DFT results

SrMgH<sub>4</sub> in Cmc2<sub>1</sub>, orthorhombic, (0 1 0) surface, 13.3 Å thick film | r²SCAN | E<sub>surf</sub>: 0.4 J/m2
SrSc<sub>4</sub>Zn<sub>5</sub>, (110) film, slab thickness of about 7 Å, indexed in the ordered cell, Sr atoms nearest the surface replaced with Ca | GGA-PBEsol | work function φ: 3.7 eV
Sc5Pd4Al, (101) film, about 10 Å thick ({510} on the underlying cubic axes), with Au for the outermost Pd | GGA-PBEsol | mean nearest-neighbour distance: 2.752 Å | vertical height h between the lowest and highest atoms: 9.073 Å | d<sub>NN</sub> between a substituted site and the rest of the film: 2.753 Å
ScNbO<sub>4</sub> in I4<sub>1</sub>/a, tetragonal | r²SCAN | photon energy at which the absorption coefficient reaches 10 μm⁻¹: 4.253 eV | reflectance at 589 nm: 17.06 % | index of refraction at 589 nm: 2.408 | extinction coefficient κ (λ = 589 nm): 0.000 | index of refraction at 193 nm: 2.944 | extinction coefficient κ (λ = 193 nm): 1.296
CsSrCl3 in P4/mbm, (100) surface, 3.9 Å film | r²SCAN+D3(BJ) (remark: doubtful: it includes the strain energy of another functional's geometry) | E<sub>surf</sub>: 0.3 J/m2
Pd<sub>2</sub>AuSn<sub>4</sub> in R-3m, rhombohedral, (0001) surface, 9.2 Å thick film | PBEsol+DMFT | long-time d-shell moment in the paramagnet (maximum over sites): 0.018 Bohr magnetons | max. instantaneous d moment: 0.708 Bohr magnetons | quasi-particle mass in units of the bare band mass: 1.005
LaTi<sub>2</sub>AlO<sub>6</sub> in Pmc2<sub>1</sub>, orthorhombic, neutral vacant oxygen site (site 1 of 4), supercell size: 40 atoms | DFT-LDA | DOS within ~0.4 eV of E<sub>F</sub>: 0.504 states/eV per atom
ZrNiAuAl in P-3m1, trigonal | r²SCAN | DOS within ~0.2 eV of E<sub>F</sub>: 0.461 states/eV per atom
ZrNb<sub>2</sub>N in P4/nmm, tetragonal, (1 0 0) surface, 8.2 Å thick film | HSE (remark: doubtful: it includes the strain energy of another functional's geometry) | E<sub>surf</sub>: 2.4 J/m2
BaFeO3 in Pm-3m, Eu substituting for Ba, 1 in 7 | r²SCAN | DOS within ~0.4 eV of E<sub>F</sub>: 0.237 states/eV per atom | spin polarisation near the Fermi level: 31.03 % | total spin magnetic moment of the cell: 34.22 Bohr magnetons | max. atomic spin moment m<sub>s</sub>: 6.072 Bohr magnetons
Ti<sub>5</sub>Ru<sub>6</sub>Al in Immm, orthorhombic, neutral carbon in an interstitial position, supercell size: 24 atoms | BEEF-vdW | DOS within ~0.4 eV of E<sub>F</sub>: 0.394 states/eV per atom
La<sub>2</sub>PdNiCu in P2<sub>1</sub>/m, monoclinic, (0 1 0) surface, 4.1 Å thick film | HSEsol | work function φ: 2.6 eV